Calculated properties

Formula; System; Functional; Remark; Result
reaction of Br2 with GaCl2(SbH2)(H2O) in water to give SbH2Br and GaBrCl2(H2O); un-ionized molecules at 1 M in pure water, without explicit solvation; DLPNO-CCSD(T)/CBS//B3LYP-D4 plus ωB97M-V/SMD solvation; checked against only a few measurements; change in Gibbs energy on reaction at 25 °C -237.8 kJ/mol
reaction of NH3 with SiH(SiH3)3 in water to give SiH(NH2)(SiH3)2 and SiH4; un-ionized molecules at 1 M in pure water, without explicit solvation; ωB97M-V/SMD//B3LYP-D4; checked against only a few measurements; "change in Gibbs energy on reaction at 25 °C -24.6 kJ/mol; electronic energy of reaction -16.1 kJ/mol"
the aqueous reaction NH2OH + Si(OH)3(NH2) → NH3 + Si(OH)3(ONH2); undissociated molecules at 1 mol/L in pure water, no explicit solvent; r2SCAN-D4/SMD//B3LYP-D4; checked against only a few measurements; change in Gibbs energy on reaction at 25 °C -33.4 kJ/mol
formation of [BF(OH)3]⁻ and HF from [BF2(OH)2]⁻ and H2O in aqueous solution; un-ionized molecules at 1 M in pure water, without explicit solvation; ωB97M-V/SMD//B3LYP-D4; "ωB97M-V favors borates' fluorination far too much, to judge by measurements; the continuum hydrates HF too weakly"; "change in Gibbs energy on reaction at 25 °C 54.4 kJ/mol; electronic energy of reaction 61.6 kJ/mol"
the aqueous reaction Si(OH)(NH2)(SiH3)2 + H2O → Si(OH)2(NH2)(SiH3) + SiH4; undissociated molecules at 1 mol/L in pure water, no explicit solvent; r2SCAN-D4/SMD//B3LYP-D4; checked against only a few measurements; change in Gibbs energy on reaction at 25 °C -116.6 kJ/mol
reaction H3PO4 + Si(OH)2(NHSiH3)2 → SiH3(NH2) + Si(OH)2(NHSiH3)(OP(O)(OH)2) in water; un-ionized molecules at 1 M in pure water, without explicit solvation; PBE0-D3(BJ)/SMD//B3LYP-D4; checked against only a few measurements; change in Gibbs energy on reaction at 25 °C -29.2 kJ/mol
the aqueous reaction H2O + GeHF(SiH3)2 → H2 + GeF(OH)(SiH3)2; undissociated molecules at 1 mol/L in pure water, no explicit solvent; ωB97M-V/SMD//B3LYP-D4; checked against only a few measurements; "change in Gibbs energy on reaction at 25 °C -14.7 kJ/mol; electronic energy of reaction -3.2 kJ/mol"
the aqueous reaction HOCl + GeH2(GeH3)2 → HCl + GeH(OH)(GeH3)2; undissociated molecules at 1 mol/L in pure water, no explicit solvent; DLPNO-CCSD(T)/CBS//B3LYP-D4 plus ωB97M-V/SMD solvation; checked against only a few measurements; change in Gibbs energy on reaction at 25 °C -270.2 kJ/mol
reaction of H2O with Si(OH)3(AsH2) in water to give Si(OH)4 and AsH3; un-ionized molecules at 1 M in pure water, without explicit solvation; ωB97M-V/SMD//B3LYP-D4; checked against only a few measurements; "change in Gibbs energy on reaction at 25 °C -92.3 kJ/mol; electronic energy of reaction -77.8 kJ/mol"
aqueous process yielding Si(OH)(SiH3)2(OP(O)(OH)2) + SiH4 from H3PO4 + Si(OH)(SiH3)3; un-ionized molecules at 1 M in pure water, without explicit solvation; LC-ωPBE-D3(BJ)/SMD//B3LYP-D4; checked against only a few measurements; change in Gibbs energy on reaction at 25 °C -85.4 kJ/mol
reaction of H2O2 with SiF(OH)2(SiH3) in water to give H2O and SiF(OH)2(OSiH3); un-ionized molecules at 1 M in pure water, without explicit solvation; ωB97M-V/C-PCM//B3LYP-D4; checked against only a few measurements; change in Gibbs energy on reaction at 25 °C -546.6 kJ/mol
the aqueous reaction HCl + Ga(OH)2(NH2)(H2O) → NH3 + GaCl(OH)2(H2O); undissociated molecules at 1 mol/L in pure water, no explicit solvent; DLPNO-CCSD(T)/CBS//B3LYP-D4 plus ωB97M-V/SMD solvation; checked against only a few measurements; change in Gibbs energy on reaction at 25 °C -22.3 kJ/mol
aqueous reaction CH3C(O)OOH + H16OSi10 (SMILES O[SiH]1[SiH]2[SiH2][SiH]3[SiH2][SiH]([SiH2]2)[SiH2][SiH]1[SiH2]3) → CH3COOH + H16O2Si10 (SMILES O[Si]1(O)[SiH]2[SiH2][SiH]3[SiH2][SiH]([SiH2]2)[SiH2][SiH]1[SiH2]3); un-ionized molecules at 1 M in pure water, without explicit solvation; ωB97M-V/SMD//B3LYP-D4; checked against only a few measurements; "change in Gibbs energy on reaction at 25 °C -435.8 kJ/mol; electronic energy of reaction -444.1 kJ/mol"
reaction of HCl with S(GeH3)(GeH2OH) in water to give GeH2Cl(OH) and SH(GeH3); un-ionized molecules at 1 M in pure water, without explicit solvation; ωB97M-V/C-PCM//B3LYP-D4; checked against only a few measurements; change in Gibbs energy on reaction at 25 °C -29.2 kJ/mol
H3PO4 + Si(OH)3(OBF(OH)) → P(O)(OH)2(OBF(OH)) + Si(OH)4 (in aqueous solution); un-ionized molecules at 1 M in pure water, without explicit solvation; LC-ωPBE-D3(BJ)/SMD//B3LYP-D4; checked against only a few measurements; change in Gibbs energy on reaction at 25 °C 8.1 kJ/mol
aqueous reaction HF + H8O7Si5 (SMILES O[Si]12O[SiH2]O[SiH](O[SiH2]O1)O[SiH2]O2) → H9FO7Si5 (SMILES O[SiH2]O[SiH]1O[SiH2]O[Si](O)(F)O[SiH2]O1); un-ionized molecules at 1 M in pure water, without explicit solvation; PBE0-D3(BJ)/SMD//B3LYP-D4; "checked against only a few measurements; the continuum hydrates HF too weakly"; change in Gibbs energy on reaction at 25 °C -13.6 kJ/mol
aqueous process yielding SiF2(OH)(OC(O)(CH3)) + SiH3(OH) from CH3COOH + SiF2(OH)(OSiH3); un-ionized molecules at 1 M in pure water, without explicit solvation; LC-ωPBE-D3(BJ)/SMD//B3LYP-D4; checked against only a few measurements; change in Gibbs energy on reaction at 25 °C 38.0 kJ/mol
reaction of CH3C(O)OOH with SiH(OH)(GeH3)2 in water to give CH3COOH and Si(OH)2(GeH3)2; un-ionized molecules at 1 M in pure water, without explicit solvation; PBE0-D3(BJ)/SMD//B3LYP-D4; checked against only a few measurements; change in Gibbs energy on reaction at 25 °C -426.4 kJ/mol
reaction of CH3C(O)OOH with SiH(OH)(AsH2)(SiH3) in water to give CH3COOH and Si(OH)2(AsH2)(SiH3); un-ionized molecules at 1 M in pure water, without explicit solvation; PBE0-D3(BJ)/SMD//B3LYP-D4; checked against only a few measurements; change in Gibbs energy on reaction at 25 °C -429.6 kJ/mol
aqueous reaction HF + H8OSi4 (SMILES O[SiH]1[SiH2][SiH2][SiH2]1) → SiHF(OH)(SiH2SiH2SiH3); un-ionized molecules at 1 M in pure water, without explicit solvation; ωB97M-V/C-PCM//B3LYP-D4; checked against only a few measurements; change in Gibbs energy on reaction at 25 °C -159.9 kJ/mol
reaction of CH3C(O)OOH with Si(OH)3(GeH3) in water to give CH3COOH and Si(OH)3(OGeH3); un-ionized molecules at 1 M in pure water, without explicit solvation; ωB97M-V/C-PCM//B3LYP-D4; checked against only a few measurements; change in Gibbs energy on reaction at 25 °C -468.5 kJ/mol
reaction of HBr with Ga(OH)2(AsH2)(H2O) in water to give AsH3 and GaBr(OH)2(H2O); un-ionized molecules at 1 M in pure water, without explicit solvation; r2SCAN-D4/SMD//B3LYP-D4; checked against only a few measurements; change in Gibbs energy on reaction at 25 °C -75.6 kJ/mol
aqueous reaction HF + H14F2Si10 (SMILES F[Si]1(F)[SiH]2[SiH2][SiH]3[SiH2][SiH]([SiH2]2)[SiH2][SiH]1[SiH2]3) → H15F3Si10 (SMILES F[Si](F)(F)[SiH]1[SiH2][SiH]2[SiH2][SiH2][SiH2][SiH]([SiH2]2)[SiH2]1); un-ionized molecules at 1 M in pure water, without explicit solvation; ωB97M-V/C-PCM//B3LYP-D4; checked against only a few measurements; change in Gibbs energy on reaction at 25 °C -110.5 kJ/mol
the aqueous reaction HCl + Ti(NH2)3(NHTi(NH2)3) → TiCl(NH2)3 + Ti(NH2)4; undissociated molecules at 1 mol/L in pure water, no explicit solvent; LC-ωPBE-D3(BJ)/SMD//B3LYP-D4; checked against only a few measurements; change in Gibbs energy on reaction at 25 °C -95.3 kJ/mol